## ScNiB2 [Pnma]
DFT-r2SCAN results
shear modulus G: 148 GPa
Young's modulus: 355 GPa

## Na2ZnGeO4 [Pc]
DFT-HSE06 results
formation energy per atom: -1.79 eV/atom

## Y2IrO6 [P212121]
DFT-r2SCAN results
shear modulus G: 38 GPa
Young's modulus: 98 GPa

## Fe5Ge [C2/m], (20-1) face
DFT-r2SCAN results
E_surf: 2.16 J/m2

## Cu2AlBS4 [I-4]
an optimally tuned hybrid with spin-orbit coupling results
calculated energy gap: 3.26 eV

## CrCoAs [P-62m], (11-21) surface
RPBE results
RPBE molecular adsorption energy of H2O: -0.48 eV

## NbTe3 [P21/m], (001) surface
rev-vdW-DF2 results
E_surf: 0.23 J/m2

## BaAg2SnS4 [I-42m]
r2SCAN+rVV10 results
{001} Wulff area fraction: 24.7 %

## CeNi4Al [Cmmm]
DFT-r2SCAN results
calculated energy gap: 0.00 eV

## w-indium nitride, (10-10) face
DFT-r2SCAN results
E_surf: 1.45 J/m2

## HfTiC [C2/m]
DFT-PBEsol results
calculated energy gap: 0.00 eV

## nickel tungstate [P2/c]
DFT-HSE06 results
magnetization M: 0.00 μB per atom

## strontium zinc tantalate [P-3m1]
DFT-HSE06 results
calculated energy gap: 5.03 eV

## BaV8O21 [P-1], Ru on the vanadium site (Ru_{V})
the study of a defect (r2SCAN, against HSE06's band edges) results
formation energy of the defect with the Fermi level at mid-gap, under growth conditions that favour it: 0.94 eV

## CsGeTaS5 [P-1]
G0W0@r2SCAN (with r2SCAN's spin-orbit coupling added) results
calculated spin-orbit-corrected G0W0 minimum direct gap: 2.92 eV
calculated direct QP gap minus fundamental QP gap (G_0W_0, SOC included): 0.03 eV

## Zn3N4Se [Pmn21]
DFT-r2SCAN results
crystallographic density Dx: 5.96 g/cc
E_coh per atom: 3.12 eV/atom